1. Au4In3Sb3 [P3m1], +1% (0001) biaxial strain: DFT-r2SCAN strain along the (0001) plane normal -1.072 %
2. Cu2AsCl [P3m1]: DFT-r2SCAN mean density of states in a window of roughly ±0.2 eV centred on E_F 0.406 states/eV per atom, average Fermi velocity 4.636 10⁵ m/s
3. CrAu3 [Pm-3m], under biaxial strain of +2% in the (001) plane, other dimensions fixed: DFT-PBEsol average nearest-neighbour interatomic distance 2.886 Å, minimum first-shell coordination distance d_min of Cr 2.886 Å, distance from Cr to its farthest first-shell neighbor 2.915 Å
4. Hf4InC2As [P-6m2]: DFT (LDA) mean density of states in a window of roughly ±0.2 eV centred on E_F 0.399 states/eV per atom
5. Ni4Cu5 [I4/mmm]: DFT-r2SCAN formation enthalpy 0.05 eV atom⁻¹
6. PdNb2Te6, sheet: rev-vdW-DF2 workfunction 4.68 eV
7. ordered CaHf0.5Ti0.5O3 [I4/m]: DFT-HSE06 a 5.488 Å, c-axis lattice parameter 7.953 Å, ρ 5.581 g/cm^3, average nearest-neighbour interatomic distance 2.058 Å
8. Ca2Li2STeF2 [P4mm]: DFT (LDA) modulus of rigidity (Hill average) 35.02 GPa, Hill Young's modulus E_H 87.48 GPa, stiffness matrix element C11 124.7 GPa, stiffness matrix element C12 21.06 GPa, stiffness matrix element C13 37.47 GPa
9. ZnB2SiO6 [R-3]: DFT-HSE06 computed minimum direct energy gap 7.343 eV
10. Fe2CoNiGe8 [Immm]: PBEsol+DMFT largest screened d-shell local moment in the paramagnetic phase 0.475 Bohr magnetons, highest instantaneous on-site magnetic moment of the d electrons 1.688 Bohr magnetons, effective mass enhancement 1.577
11. LiLuPtGe [F-43m]: MACE-MPA-0 (machine-learned potential) isotropic aggregate V_P 4.141 km/s, transverse wave speed c_T in a polycrystalline solid 2.120 km/s, Debye temperature Θ_D from the average sound velocity 276.4 K
12. ordered Ba0.5Ca0.5SnO3 [R32]: DFT-PBEsol frequency of the lowest Γ-point optical mode (negative values denote imaginary frequencies) -118.8 cm-1, average ε_∞ 4.637, orientationally averaged refractive index in the long-wavelength limit 2.153
13. LiGe2 [R-3m], under uniaxial strain of +3% in the [0001] direction, other dimensions fixed: DFT-r2SCAN average nearest-neighbour interatomic distance 2.578 Å
14. Zr2FeIn3 [P6_3/mmc]: LDA+SOC (remark: not the ground state) net magnetization 0.22 Bohr magnetons per atom
15. Mg2Cd2SSe3 [P3m1]: DFT-HSE06 computed energy gap 2.30 eV
16. Ag3GeS4 [Pmn2_1], -1% axial strain in the [001] direction: DFT-r2SCAN spectral reflectance at 589 nm 12.94 %, refractive index n (λ = 589 nm) 2.107, optical extinction coefficient at a wavelength of 589 nm 0.168, refractive index n (λ = 193 nm) 2.259, optical extinction coefficient at a wavelength of 193 nm 1.348
17. Lu3PtAu2 [P4/mmm]: DFT-PBEsol formation enthalpy -0.98 eV atom⁻¹
18. Cs2ScCl5 [P4/mmm]: PET-OMAD-S (machine-learned potential) volume 34.1 Å³ per atom
19. AlGaSSe2 [Cm], Cm ordering, 57% unlike pairs: DFT-r2SCAN m_e* 0.24 m0
20. YRh2Al2 [I4/mmm]: DFT-r2SCAN bulk elastic modulus 130 GPa
21. LuMoN2 [R-3m], same cell size and shape as ScMoN2: SCAN+rVV10 mean density of states in a window of roughly ±0.2 eV centred on E_F 0.323 states/eV per atom, average Fermi velocity 5.435 10⁵ m/s
22. VNi [I4_1/amd]: SevenNet-0 (machine-learned potential) volume 12.1 Å³ per atom
23. Zn3MnO4 [Pmmm]: rigid-ion Morse (force field) Debye temperature Θ_D from the average sound velocity 596.0 K
24. K3Rb3H4F2 [C2]: SevenNet-0 (machine-learned potential) frequency of the lowest Γ-point optical mode (negative values denote imaginary frequencies) 41.83 cm-1